DFT results

hydrogen-terminated germanium (111) with one Ge-H bond per top-layer atom, etch step (*Ge)GeF3 + HF(g) + H2O(g) → *GeH + GeF4(g) + H2O(g) (HF breaking the last Ge-Ge back bond, with H2O as the proton's relay; once the site has reacted with 2 HF), 1.25 nm² cell by r²SCAN+rVV10 (remark: this method missed its lab check on barriers; a barrierless path may exist; a lower path may exist; may include the relief of strain in an etched pit; other bonds change too) => backward activation energy Ea,b (adsorbed products as reference) 0.63 eV
δ-ZnCl2(100), reaction Zn(SMe2)* + 2 Cl* → Zn vacancy + ZnCl2(SMe2)(g) at a top Zn atom (originally bonded to 4 Cl), 1.82 nm² cell by HSE06-D3(BJ)//r²SCAN+rVV10 (remark: not checked against measurements) => ΔE_des of the etch product 2.53 eV